DFT (r2SCAN) run on tetragonal Ba1 La2 Te5 Zn1 [I4/mcm] finished: electron effective mass = 0.42 m_0
hybrid DFT (HSE06) run on Nb7Pt [I4/mmm], on the lattice of V7Pt finished: density of states N(E) averaged over approximately EF ± 0.2 eV = 0.560 states/eV per atom
r2SCAN+D3(BJ)-ATM run on rhombohedral Ac1 Cs1 Se1 Te1 [R3m], -2.4% axial strain along [0001] at fixed cross-section finished: theoretical minimum vertical band gap = 2.589 eV
DFT-PBEsol run on tetragonal Cu4 Rb1 S3 [P4/mmm], lattice parameters set to KCu₄S₃ values finished: theoretical E_gap = 0.0 eV
DFT-PBEsol run on In8PAs6Sb [R3m] finished: bulk modulus B = 55 GPa
DFT (LDA) run on Mg2InNbO6 [R3] finished: enthalpy of formation = -2.8 eV atom⁻¹
hybrid DFT (HSE06) run on BaSrSe2O6 [R-3], +1% uniaxial strain along [1-100] finished: theoretical minimum vertical band gap = 5.940 eV
HSE12+SOC run on cubic Pd1 Si2 [Fm3̄m], lattice parameters set to NiSi₂ values finished: lowest zone-centre optic mode frequency (negative when imaginary) = 374.3 cm⁻¹
PET-MAD-S 1.6 (machine-learned potential) run on tetragonal B1 In1 N2 [P4̄m2], biaxial ε∥ = -1.5%, (110) plane finished: strain energy Es = 5.340 meV atom⁻¹, avg. in-plane stress (+ = tension) = -5.801 GPa
SevenNet-0 (machine-learned potential) run on hexagonal Pt5 W1 [P6̄2m], +3% uniaxial deformation along [11̄00] finished: cell volume per atom = 16 Å³ per atom
r2SCAN+D3(BJ) run on cubic Au1 Cu1 Sn1 [F4̄3m] finished: density of states N(E) averaged over approximately EF ± 0.2 eV = 0.325 states/eV per atom, average Fermi velocity = 12.71 10⁵ m/s
DSH+SOC run on tetragonal Ba2 Lu2 O5 [P4/mmm], P = 4 GPa finished: theoretical minimum vertical band gap = 4.747 eV
DFT (LDA) run on tetragonal La4 Se3 Sn1 [I4/mmm] finished: density of states N(E) averaged over approximately EF ± 0.4 eV = 0.506 states/eV per atom
DFT-PBEsol run on PbC2Si5 [Cm] finished: cell volume per atom = 16 Å³ per atom
rev-vdW-DF2 run on tau-manganese aluminum [P4/mmm], biaxial ε∥ = -2.4%, (110) plane finished: cell volume per atom = 13 Å³ per atom
DFT (r2SCAN) run on Co5Al4Ge [P4/mmm], +1% uniaxial strain along [001], other dimensions held finished: average nearest-neighbor distance ⟨dNN⟩ = 2.455 Å, distance from cobalt to the closest atom in its first coordination shell = 2.443 Å, longest Co bond length in the first coordination shell = 2.906 Å
DFT (r2SCAN) run on rhombohedral Ag1 Cu2 Sr1 [R3̄m] finished: electron-phonon resistivity at 300 K = 13 micro-ohm cm
AM05 run on tetragonal Ga3 Mg1 [P4/mmm] finished: density of states N(E) averaged over approximately EF ± 0.2 eV = 0.350 states/eV per atom, average Fermi velocity = 12.72 10⁵ m/s
LAK run on tetragonal Al4 N1 P2 Sb1 [P4̄m2] finished: theoretical E_gap = 0.6 eV
hybrid DFT (HSE06) run on hexagonal C1 N2 O2 Y2 [P6₃/mmc] finished: theoretical E_gap = 5.1 eV
hybrid DFT (HSE06) run on tetragonal As1 B2 N1 [P4̄m2], biaxial ε∥ = +1.5%, (001) plane (remark: without LO-TO splitting) finished: ω_max(Γ) = 873 cm⁻¹
AK13 run on tetragonal Cd2 Hg2 Se5 Sn1 [I4̄m2] finished: electron effective mass = 0.24 m_0
hybrid DFT (HSE06) run on orthorhombic aluminium tantalate [Cmmm] finished: theoretical E_gap = 3.4 eV
GAM run on PbSnSSe [P2/m], -0.5% uniaxial strain along [100] finished: lowest zone-centre optic mode frequency (negative when imaginary) = -101.4 cm⁻¹